Calculations on a (0 0 1)-oriented surface of η-AuSn4 (Ccce, #68) (6.5 Å film) with r2SCAN yield a surface energy of 0.43 J m-2.
Calculations on a (0 1 0)-oriented surface of CsHClF (Ima2, #46) (3.4 Å film) with PBEsol yield a surface energy of 0.13 J m-2.
With PET-OMat-S (machine-learned potential), we obtain for a (11-20)-oriented surface of Ga3PAs2 (P3m1, #156) (7.9 Å film) a surface energy of 0.58 J m-2.
With PET-OMat-S (machine-learned potential), we obtain for a (1 1 0)-oriented surface of rock-salt ScS (7.3 Å film) a surface energy of 0.96 J m-2.
Calculations on a (1 1 0)-oriented surface of Mo (6.7 Å film) with PBEsol (remark: doubtful: it includes the strain energy of another functional's geometry) yield a surface energy of 3.24 J m-2. In the lab, Mo (Im-3m) shows a mean surface energy of 2.6 J/m².
With MACE-MPA-0 (machine-learned potential), we obtain for a (1 1 0)-oriented surface of chalcopyrite MgSiP2 (16.2 Å film) a surface energy of 0.87 J m-2.
With PBE, we obtain for a (1 1 0)-oriented surface of CrCo (P4/mmm, #123) (3.5 Å film) (remark: doubtful: it includes the strain energy of another functional's geometry) a surface energy of 3.11 J m-2.
With PET-OMat-S (machine-learned potential), we obtain for a (10-10)-oriented surface of Sc2AlN3 (P-3m1, #164) (8.0 Å film) a surface energy of 2.76 J m-2.
Calculations on a (1 1 1)-oriented surface of NaTh3 (Pm-3m, #221) (11.4 Å film) with PET-OMat-S (machine-learned potential) yield a surface energy of 0.76 J m-2.
With r2SCAN, we obtain for a (10-10)-oriented surface of wurtzite CuCl (P63mc, #186) (6.6 Å film) (remark: doubtful: the cells may differ in a second way, such as a distortion that only some of them made, so their differences needn't come from the stated change) a surface energy of 0.09 J m-2.
With r2SCAN, we obtain for a (0 0 1)-oriented surface of TiSe (Pnma, #62) (15.7 Å film) a surface energy of 1.13 J m-2.
Calculations on the (100) surface of Si3C2Ge (Imm2) (9.4 Å film) with PET-OMAD-S (machine-learned potential) yield a surface energy of 1.58 J m-2.
Calculations on the (001) surface of rock-salt InN (Fm-3m) (9.3 Å film) with r2SCAN yield a surface energy of 0.99 J m-2.
Calculations on the (001) surface of CaAg (Cmcm) (7.0 Å film) with MACE-MPA-0 (machine-learned potential) yield a surface energy of 0.58 J m-2.
Calculations on the (010) surface of Cu2SnS3 (Cc) (11.4 Å film) with r2SCAN+rVV10 (remark: doubtful: it includes the strain energy of another functional's geometry) yield a surface energy of 0.66 J m-2.
Calculations on the (11-20) surface of GaAlAsBi (R3m) (6.3 Å film) with PET-OMat-S (machine-learned potential) yield a surface energy of 0.38 J m-2.
Calculations on a (1 1 0)-oriented surface of L10 MnGa (P4/mmm, #123) (7.6 Å film) with PET-OMat-S (machine-learned potential) yield a surface energy of 1.29 J m-2.
Calculations on a (0 0 1)-oriented surface of RuNi2Cu2 (C2/m, #12) (4.1 Å film) with SevenNet-l3i5 (machine-learned potential) yield a surface energy of 1.65 J m-2.
Calculations on the (11-20) surface of SnGeSe2 (R3m) (8.2 Å film) with SevenNet-l3i5 (machine-learned potential) yield a surface energy of 0.16 J m-2.
With SevenNet-0+D3(BJ) (machine-learned potential), we obtain for the (100) surface of rutile TiO2 (P42/mnm) (7.0 Å film) a surface energy of 1.06 J m-2. As measured, TiO2 (rutile, P42/mnm) has a mean surface energy of 2.2 J/m² (anhydrous surface).
With PBE, we obtain for a (1 1 0)-oriented surface of B2 CoTi (16.9 Å film) (remark: doubtful) a surface energy of 1.83 J m-2.
With LDA, we obtain for a (11-20)-oriented surface of CdZnS2 (P3m1, #156) (7.9 Å film) (remark: doubtful: it includes the strain energy of another functional's geometry) a surface energy of 0.48 J m-2.
With PW91, we obtain for a (1 1 0)-oriented surface of AlSb (11.0 Å film) (remark: doubtful: it includes the strain energy of another functional's geometry) a surface energy of 0.56 J m-2.
With AM05, we obtain for a (0 1 0)-oriented surface of AuCuIn8 (C222, #21) (12.2 Å film) (remark: doubtful: it includes the strain energy of another functional's geometry) a surface energy of 0.48 J m-2.